crystal; symmetry; functional; result
intermetallic Sc3FeRu2; P4/mmm; DFT-r2SCAN; worst-axis resistivity scaling figure of merit ρ0 × λ 17.3 ×10⁻¹⁶ Ω m²
Y3SiSe2; Immm; DFT-r2SCAN; worst-axis resistivity scaling figure of merit ρ0 × λ 27.6 ×10⁻¹⁶ Ω m²
Co6Pt12Cu; R-3; DFT-r2SCAN; "worst-axis resistivity scaling figure of merit ρ0 × λ 15.8 ×10⁻¹⁶ Ω m²; charge-current spin polarization Pj 61 %"
Pd2PtAgB (palladium platinum silver boride); P4/mmm; DFT-r2SCAN; worst-axis resistivity scaling figure of merit ρ0 × λ 65.5 ×10⁻¹⁶ Ω m²
intermetallic LaNiPtAl5; Imm2; DFT-r2SCAN; worst-axis resistivity scaling figure of merit ρ0 × λ 20.1 ×10⁻¹⁶ Ω m²
Ba3Ir2Si4; C2/m; DFT-r2SCAN; worst-axis resistivity scaling figure of merit ρ0 × λ 50.4 ×10⁻¹⁶ Ω m²
Ca2GaSi (calcium gallium silicide); Amm2; DFT-r2SCAN; worst-axis resistivity scaling figure of merit ρ0 × λ 96.2 ×10⁻¹⁶ Ω m²
Mg2Ni12P7 (magnesium nickel phosphide); P-3; DFT-r2SCAN; worst-axis resistivity scaling figure of merit ρ0 × λ 15.9 ×10⁻¹⁶ Ω m²
BaIn(AsO4)2; C2/m; DFT-r2SCAN; "worst-axis resistivity scaling figure of merit ρ0 × λ 374 ×10⁻¹⁶ Ω m²; charge-current spin polarization Pj -100 %"
Pd2InTe; P21/c; DFT-r2SCAN; worst-axis resistivity scaling figure of merit ρ0 × λ 39.7 ×10⁻¹⁶ Ω m²
Ti4W2Si3C3; C2/c; DFT-r2SCAN; worst-axis resistivity scaling figure of merit ρ0 × λ 27.2 ×10⁻¹⁶ Ω m²
intermetallic Ac2PtZn3; Pmm2; DFT-r2SCAN; worst-axis resistivity scaling figure of merit ρ0 × λ 23.4 ×10⁻¹⁶ Ω m²
Nb2VFe5B2 (niobium vanadium iron boride); P4/mbm; DFT-r2SCAN; "worst-axis resistivity scaling figure of merit ρ0 × λ 58.5 ×10⁻¹⁶ Ω m²; charge-current spin polarization Pj 3 %"
ZrFeB4 (zirconium iron boride); Cmmm; DFT-r2SCAN; worst-axis resistivity scaling figure of merit ρ0 × λ 42.4 ×10⁻¹⁶ Ω m²
PtSiBi; C2/m; DFT-r2SCAN; worst-axis resistivity scaling figure of merit ρ0 × λ 24.9 ×10⁻¹⁶ Ω m²
LaAgAl2Si (lanthanum silver aluminum silicide); I4mm; DFT-r2SCAN; worst-axis resistivity scaling figure of merit ρ0 × λ 39.8 ×10⁻¹⁶ Ω m²
V4FeGaC2; P-6m2; DFT-r2SCAN; "worst-axis resistivity scaling figure of merit ρ0 × λ 47.2 ×10⁻¹⁶ Ω m²; charge-current spin polarization Pj -2 %"
AuGaTe4; C2/m; r2SCAN+rVV10; worst-axis resistivity scaling figure of merit ρ0 × λ 67.2 ×10⁻¹⁶ Ω m²
Au4InSb; Cm; DFT-r2SCAN; worst-axis resistivity scaling figure of merit ρ0 × λ 48.5 ×10⁻¹⁶ Ω m²
intermetallic PdInGa; Pnma; DFT-r2SCAN; worst-axis resistivity scaling figure of merit ρ0 × λ 20.5 ×10⁻¹⁶ Ω m²
intermetallic TiVCu4In2; P4/mmm; DFT-r2SCAN; worst-axis resistivity scaling figure of merit ρ0 × λ 38.1 ×10⁻¹⁶ Ω m²
Mg2Ag5Al5; Pmmm; DFT-r2SCAN; worst-axis resistivity scaling figure of merit ρ0 × λ 18.8 ×10⁻¹⁶ Ω m²
Fe3Mo5N8; C2/m; DFT-r2SCAN; worst-axis resistivity scaling figure of merit ρ0 × λ 159 ×10⁻¹⁶ Ω m²
intermetallic La8Ir4Pt; C2/m; DFT-r2SCAN; "worst-axis resistivity scaling figure of merit ρ0 × λ 30.4 ×10⁻¹⁶ Ω m²; charge-current spin polarization Pj 16 %"